{"formula": "interstitial hydrogen in low-density amorphous InGaZnO4 (5.24 g/cm³)", "case": "H bound to Zn/Ga at 1.73/1.83 Å, q = -1, no O closer to H than the one at 2.62 Å", "xc": "r²SCAN", "remark": "a learned potential made the glass; this method's wavenumbers just missed their lab check", "ω_max of H (harmonic) [cm^-1]": 1406, "net atomic charge of H from Bader analysis [e]": -0.48}